DFT results

Calculations on W on Hf's site next to interstitial H in monoclinic HfO2 [P21/c] (charge 0, spin 1/2, about C1 symmetry, nucleus: W with 1 H at 1.64 Å and 7 O at 2.01 to 2.23 Å, part of the defect and with the most spin) with PBEsol on HSE06 geometries (remark: transition-metal guests' couplings missed their lab check; much of the isotropic part may be the PAW potential's error; the PAW potential made test molecules' isotropic parts too large; the orbital term is left out, and may be large; the isotropic part lacks core polarization) yield a tungsten-183 isotropic HFCC of -139 MHz. Calculations on aluminum on the hafnium site next to tungsten on the hafnium site (Al(Hf)–W(Hf)) in HfZrO4 [Pc, no. 7] (polar orthorhombic phase, Hf and Zr in alternate (001) planes, charge 0, spin 1/2, about C1 symmetry, nucleus: W with 7 O at 1.89 to 2.29 Å, part of the defect and with the most spin) with PBEsol on HSE06 geometries (remark: transition-metal guests' couplings missed their lab check; much of the isotropic part may be the PAW potential's error; the PAW potential made test molecules' isotropic parts too large; the orbital term is left out, and may be large; the isotropic part lacks core polarization) yield a tungsten-183 isotropic HFCC of -112 MHz. With HSE06, we obtain for W on Ga's site in β-Ga2O3 [C2/m] (charge +1, spin 1, on the Ga site with 6 O at a mean 2.00 Å, about C1 symmetry, nucleus: W with 6 O at 1.95 to 2.11 Å, part of the defect and with the most spin) (remark: transition-metal guests' couplings missed their lab check; much of the isotropic part may be the PAW potential's error; the PAW potential made test molecules' isotropic parts too large; the orbital term is left out, and may be large; the isotropic part lacks core polarization; in a test radical the isotropic part was over 25% off the all-electron value) a tungsten-183 isotropic HFCC of -152 MHz.